Calculated properties

## monoclinic HfTi2Pd4As4 [Pm]
HSE06 with spin–orbit coupling results
undoped conductivity over relaxation time (best conducting, 300 K): 30 ×10¹⁸ per Ω m s
undoped conductivity over relaxation time (best conducting, 600 K): 31 ×10¹⁸ per Ω m s
undoped conductivity over relaxation time (best conducting, 900 K): 34 ×10¹⁸ per Ω m s
undoped conductivity over relaxation time (second, 300 K): 19 ×10¹⁸ per Ω m s
undoped conductivity over relaxation time (second, 600 K): 21 ×10¹⁸ per Ω m s
undoped conductivity over relaxation time (second, 900 K): 23 ×10¹⁸ per Ω m s

## monoclinic C14H6AgN7O3 [Cm]
r2SCAN with spin–orbit coupling results
undoped conductivity over relaxation time (best conducting, 900 K): 0.0024 ×10¹⁸ per Ω m s
undoped conductivity over relaxation time (second, 900 K): 0.00015 ×10¹⁸ per Ω m s
undoped conductivity over relaxation time (third, 900 K): 2.6e-05 ×10¹⁸ per Ω m s